According to LAK on r2SCAN geometries, an O atom (bonded to 1 In, 1 Ga and 1 Zn at 1.81 to 2.09 Å) in amorphous InGaZnO4 cooled from the melt at 3 K/ps (no defects, quench #1) (remark: such values missed their lab check; a learned potential made the glass) has a quadrupole coupling C_Q of ¹⁷O of 4.63 MHz. At the r2SCAN meta-GGA level, an O atom (bonded to 2 In and 1 Ga; 3.81 Å from the defect) at an O vacancy holding one H (charge +1; as H on metal; the missing O was bonded to 3 In; nearest metals In at 1.9 Å, In at 2.2 Å, In at 2.8 Å, In at 3.3 Å and In at 3.6 Å) in a-InGaZnO (In:Ga:Zn = 10:1:1) (remark: such values missed their lab check; a learned potential made the glass) shows a quadrupole coupling C_Q of ¹⁷O of 4.88 MHz and a field-gradient asymmetry η of 0.39. According to LAK on r2SCAN geometries, an O atom (bonded to 2 Ga; 3.86 Å from the defect) at an O vacancy holding two H (charge +2; as one H on metal and a hydroxyl; the missing O was bonded to 3 In and 1 Ga; nearest metals Ga at 1.7 Å, In at 2.3 Å, In at 2.6 Å, In at 2.9 Å and In at 3.3 Å) in a-InGaZnO (In:Ga:Zn = 3:1:1) (remark: such values missed their lab check; a learned potential made the glass) has a quadrupole coupling C_Q of ¹⁷O of 4.58 MHz. At the HSE06 on r2SCAN geometries level, an O atom (bonded to 1 In and 2 Ga; 3.06 Å from the defect) at an O vacancy (charge +2; the missing O was bonded to 2 In and 1 Zn; nearest metals In at 2.2 Å, In at 2.5 Å, Zn at 2.7 Å, Ga at 3.4 Å and Ga at 3.5 Å) in amorphous In-Ga-Zn oxide (In:Ga:Zn = 1:3:2) (remark: such values missed their lab check; a learned potential made the glass; includes a lasting rearrangement of the glass) shows a quadrupole coupling C_Q of ¹⁷O of 4.46 MHz.